Calculated properties

Compound	Space group	Case	Functional	Remark	Result
TiMo3S5Se3	Cm	point defect Sb_Se (site 2 of 3), 1 in 6	DFT (LDA)	-	electronic density of states near the Fermi level (within about 0.4 eV) 0.525 states/eV per atom
Ni3Ga7	Im-3m	point defect V_Ni⁰, 40-atom cell	r²SCAN+rVV10	-	electronic density of states near the Fermi level (within about 0.4 eV) 0.231 states/eV per atom
MnRu15Si8	Cm	-	DFT-HSE06	-	electronic density of states near the Fermi level (within about 0.4 eV) 0.465 states/eV per atom; spin polarisation near the Fermi level 0.71 %; highest spin moment of any atom 3.760 Bohr magnetons
Y5InSe4	I4/m	point defect V_Y⁰ (next to 1 In and 5 Se), 30-atom cell	DFT (LDA)	-	electronic density of states near the Fermi level (within about 0.4 eV) 0.338 states/eV per atom
NbMnFeAl	F-43m	point defect Al_Fe⁰, 32-atom cell	MS1	-	electronic density of states near the Fermi level (within about 0.4 eV) 0.726 states/eV per atom; spin polarisation near the Fermi level -50.28 %; total magnetization of the cell 5.925 Bohr magnetons; highest spin moment of any atom 0.801 Bohr magnetons
Pd4Cu	I4/mmm	Ni substituting for Cu, 1 in 5	DFT-PBEsol	doubtful	electronic density of states near the Fermi level (within about 0.4 eV) 1.470 states/eV per atom
ordered Ag2Al0.5Ga0.5	Pm	-	DFT-PBEsol	-	electronic density of states near the Fermi level (within about 0.4 eV) 0.288 states/eV per atom; ΔH_mix relative to Ag2Al (Cmmm) and Ag2Ga (Cmmm) 1.455 meV per atom
MgCuSb	Pnma	point defect Sn_Sb, 1 in 16	r²SCAN+D3(BJ)-ATM+SOC	-	electronic density of states near the Fermi level (within about 0.4 eV) 0.134 states/eV per atom
ordered InP0.25Sb0.75	R3m	point defect Sb_i⁰, 32-atom cell	DFT-r2SCAN	doubtful: a label or description may not fit the structure that was computed	electronic density of states near the Fermi level (within about 0.4 eV) 0.111 states/eV per atom
RuO3	P6322	-	DFT-HSE06	-	electronic density of states near the Fermi level (within about 0.4 eV) 0.313 states/eV per atom
Rh3GeBi2	Cmc2_1	-	DFT-HSE06	-	electronic density of states near the Fermi level (within about 0.4 eV) 0.415 states/eV per atom
Ti3Pt	Pm-3n	point defect Lu_Pt, 1 in 8	DFT-HSE06	-	electronic density of states near the Fermi level (within about 0.4 eV) 0.756 states/eV per atom
Ag4Zn	C2/m	point defect Cu_Ag (next to 8 Ag and 4 Zn), 1 in 28	DFT-HSE06	-	electronic density of states near the Fermi level (within about 0.4 eV) 0.232 states/eV per atom
ordered Sn0.6Si0.1Ge0.3	Imm2	-	optB86b-vdW	-	electronic density of states near the Fermi level (within about 0.4 eV) 0.136 states/eV per atom
Pt9LiAg2	P-3m1	-	vdW-DF3-opt1	-	electronic density of states near the Fermi level (within about 0.4 eV) 0.794 states/eV per atom; ΔH_mix relative to Pt3Ag (Pm-3m) and Pt3Li (Pm-3m) 13.03 meV per atom
SrPbSi	Pnma	-	DFT-PBEsol	-	electronic density of states near the Fermi level (within about 0.4 eV) 0.539 states/eV per atom
Hf3Fe2In	P4/mmm	point defect Hf_i⁰, 24-atom cell	DFT-r2SCAN	-	electronic density of states near the Fermi level (within about 0.4 eV) 0.650 states/eV per atom; spin polarisation near the Fermi level 14.42 %
CoPdNi5	I4mm	point defect Pd_Co⁰, 35-atom cell	DFT-PBEsol	-	electronic density of states near the Fermi level (within about 0.4 eV) 1.388 states/eV per atom; spin polarisation near the Fermi level -62.79 %; total magnetization of the cell 24.38 Bohr magnetons; highest spin moment of any atom 1.765 Bohr magnetons
Ba2Mg2Ga	P-1	-	optB88-vdW	-	electronic density of states near the Fermi level (within about 0.4 eV) 0.675 states/eV per atom
SrAu3Sn3	Pmmn	-	HSEsol	-	electronic density of states near the Fermi level (within about 0.4 eV) 0.292 states/eV per atom
HfZr2	P6/mmm	point defect V_Zr⁰, 36-atom cell	r²SCAN+SOC	-	electronic density of states near the Fermi level (within about 0.4 eV) 0.959 states/eV per atom
Sn4Si4C5Ge3	P1	point defect Al_Si (site 2 of 4), 1 in 8	DFT-r2SCAN	-	electronic density of states near the Fermi level (within about 0.4 eV) 0.071 states/eV per atom
Nb6C5N	P-31m	point defect V_C⁰ (site 1 of 3), 36-atom cell	optB88-vdW	-	electronic density of states near the Fermi level (within about 0.4 eV) 0.447 states/eV per atom
Hf4NbCN4	R3m	point defect V_Hf⁰ (site 2 of 4), 30-atom cell	DFT (LDA)	-	electronic density of states near the Fermi level (within about 0.4 eV) 0.204 states/eV per atom